Computed values

With r2SCAN+rVV10, we obtain for a (110)-oriented surface of TiTaRe2 in Fm-3m a surface energy per unit area of 3.63 J/m².
With r2SCAN+rVV10, we obtain for the (001) surface of Zr3Te2 in I4/mmm a surface energy per unit area of 0.23 J/m².
With r2SCAN+rVV10, we obtain for a (100)-oriented surface of Ag3InGa2Se6 in I-4 (remark: perhaps lowered by a distortion) a surface energy per unit area of 0.74 J/m².
Calculations on a (111)-oriented surface of CsI7 in Cmcm with r2SCAN+rVV10 (remark: perhaps lowered by a distortion) yield a surface energy per unit area of 0.13 J/m².
With r2SCAN, we obtain for a (010)-oriented surface of AgC3O5N5 in P2_1/c (remark: perhaps lowered by a distortion) a surface energy per unit area of 0.10 J/m².
Calculations on a (20-21)-oriented surface of hexagonal Rb3Bi with r2SCAN+rVV10 (remark: may be polar) yield a surface energy per unit area of 0.28 J/m².
Calculations on a (2-11)-oriented surface of Gd3CuO6 in P-1 with r2SCAN+U yield a surface energy per unit area of 0.90 J/m².
Calculations on the (100) surface of Tl2MnCl4 in P21/m with r2SCAN+rVV10 yield a surface energy per unit area of 0.24 J/m².
With r2SCAN, we obtain for a (001)-oriented surface of Ca3Ga2O6 in I4/mmm a surface energy per unit area of 1.02 J/m².
Calculations on a (121)-oriented surface of Be15Sn16BP32 in P-4 with r2SCAN yield a surface energy per unit area of 0.97 J/m².
With r2SCAN, we obtain for a (230)-oriented surface of ordered Mg0.75Cd0.25Se in Pmn2_1 a surface energy per unit area of 0.46 J/m².
Calculations on the (10-1) surface of FeO in C2/c with r2SCAN+U+rVV10 yield a surface energy per unit area of 1.00 J/m².
Calculations on a (001)-oriented surface of AgHg2BSe4 in I-42m with r2SCAN+rVV10 yield a surface energy per unit area of 0.31 J/m².
With r2SCAN, we obtain for the (110) surface of AgCuHgSnTe4 in I-4 a surface energy per unit area of 0.33 J/m².
With r2SCAN, we obtain for a (111)-oriented surface of Ca3Mg7Pt4 in C2/m a surface energy per unit area of 0.92 J/m².
Calculations on a (001)-oriented surface of Ta2Sn in I4/mmm with r2SCAN yield a surface energy per unit area of 1.89 J/m².
Calculations on a (111)-oriented surface of chalcopyrite-type CuPN2 with r2SCAN (remark: may be polar) yield a surface energy per unit area of 1.71 J/m².
Calculations on the (112) surface of BaCu9Si4 in I4/mcm with r2SCAN yield a surface energy per unit area of 1.40 J/m².
Calculations on a (100)-oriented surface of L10 FePd with r2SCAN yield a surface energy per unit area of 1.94 J/m².
Calculations on a (110)-oriented surface of YCuSe2 in P2_1/c with r2SCAN yield a surface energy per unit area of 0.56 J/m².
Calculations on a (100)-oriented surface of Rb3SbS3 in P2_13 with r2SCAN yield a surface energy per unit area of 0.22 J/m².
With r2SCAN, we obtain for a (130)-oriented surface of Ca3Zn2Ge3 in Cmcm a surface energy per unit area of 0.78 J/m².
Calculations on a (021)-oriented surface of ordered BiTe0.5Se2.5 in Cmcm with r2SCAN+rVV10 yield a surface energy per unit area of 0.25 J/m².
With r2SCAN, we obtain for the (01-1) surface of Mn3Fe in P1 a surface energy per unit area of 1.91 J/m².
Calculations on a (01-12)-oriented surface of CuCrO2 in R-3m with r2SCAN+U yield a surface energy per unit area of 1.17 J/m².
With r2SCAN, we obtain for the (10-10) surface of DyPt4In4 in P63/mmc a surface energy per unit area of 1.20 J/m².
With r2SCAN, we obtain for a (10-13)-oriented surface of magnetoplumbite-type CaAl12O19 (remark: may be polar) a surface energy per unit area of 2.36 J/m².
With r2SCAN, we obtain for a (100)-oriented surface of Na2GeO3 in Cmc2_1 a surface energy per unit area of 0.46 J/m².
Calculations on the (01-12) surface of CaBeO2 in P3121 with r2SCAN yield a surface energy per unit area of 1.36 J/m².
With r2SCAN, we obtain for the (110) surface of Sr4Ca11CuO16 in I4/mmm a surface energy per unit area of 1.40 J/m².
With r2SCAN+rVV10, we obtain for a (011)-oriented surface of LaCuTeS in P2_1/c a surface energy per unit area of 0.74 J/m².
With r2SCAN, we obtain for a (10-11)-oriented surface of MnAl2Si in P6_3/mmc a surface energy per unit area of 1.54 J/m².